Crystal, Space group, Case, Theory, Remark, Result, experiment
SiP, -, "neutral antisite Si on the P sublattice (site 1 of 3) in a sheet, 36-atom cell", DFT-PBEsol, -, net spin moment of the cell 1 μB; largest spin moment on one atom 0.234 μB, -
ordered GaP0.5As0.5, "R3m, #160", -, DFT (LDA), -, lattice constant a 3.887 Å; lattice constant c 38.08 Å, -
ordered BeSe0.75S0.25, "P-43m, #215", -, DFT-PBE, -, lattice constant a 5.105 Å, -
Cu2NCl, "C2, #5", "(100) face, 7.1 Å film", DFT-PBEsol, -, mean distance to the nearest neighbour 1.883 Å; distance between the film's outermost nuclei 6.017 Å; shortest distance between two atoms 1.771 Å, -
Mo3ZrSe3Te5, "Pm, #6", "2D sheet, 1 layer", PBE+D3(BJ), -, mean distance to the nearest neighbour 2.646 Å; height between the outermost atoms 10.70 Å; lattice constant a 3.439 Å; lattice constant b 6.149 Å, -
Al2GaInSe5S, "Pm, #6", -, DFT-HSE06, doubtful: it includes the strain energy of another functional's geometry, energy of mixing from InGaAl2Se6 and InGaAl2S6 in the Pm structure 12.51 meV/atom, -
Ni2MnGa, I4/mmm, -, DFT-PBEsol, -, net magnetic moment 1.0 μB/atom, Ni2MnGa (Fm-3m): saturation moment per atom 1.05 μB
ordered Sc0.5Al0.5N, "R-3m, #166", -, DFT-PBE, -, mean electronic relative permittivity 8.030; long-wavelength refractive index (mean over directions) 2.834, -
BaCP2, "R-3m, #166", "(10-10) face, 6.0 Å film", HSE06@PBE, -, calculated band gap 0.5 eV, -
Al4CuRu, "P4/mmm, #123", "neutral antisite Ru on the Al sublattice, 24-atom cell", DFT-PBEsol, -, mean outward shift of the defect site's first shell of neighbours -0.162 Å; largest shift of a host atom 0.557 Å, -
ordered Si0.5Ge2.5N4, "Pm, #6", -, DFT-PBE, -, lattice constant a 8.034 Å; lattice constant b 3.078 Å; lattice constant c 8.049 Å, -
Na3PN2O6, Imm2, "(010) surface, 10.5 Å film", DFT-PBEsol, -, electron affinity 2.9 eV, -